Computed values

Crystal & Symmetry & Case & Method & Remark & Isotropic ¹⁷O hyperfine constant A$_{iso}$ [MHz] & Electron–nuclear dipolar coupling constant T for ¹⁷O (A∥ = A$_{iso}$ + 2T) [MHz] & ¹⁷O quadrupole coupling constant [MHz] & Integrated spin magnetization in the atom's Voronoi volume [electrons] \\
\hline
HfO2 & Pca21 & F on O's site next to Ti on Hf's site, charge +2, spin 1/2, on the O site with 3 Hf at a mean 2.10 Å, about C1 symmetry, nucleus: O with 3 Hf at 2.05 to 2.17 Å, 2.78 Å from the atom with the most spin & DD-PBE0 on HSE06 geometries & the electron may be partly the host's own & -3.93 & -4.70 & 1.06 & 0.026 \\
corundum (alumina) & - & Ga at the Al position paired with C at the O position (Ga$_{\mathrm{Al}}$–C$_{\mathrm{O}}$), charge +3, spin 1/2, about C1 symmetry, nucleus: O with 3 Al at 1.84 to 1.96 Å and 1 Ga at 1.91 Å, 2.58 Å from the atom with the most spin & DD-PBE0 on HSE06 geometries & - & -17.9 & -8.48 & 3.20 & 0.046 \\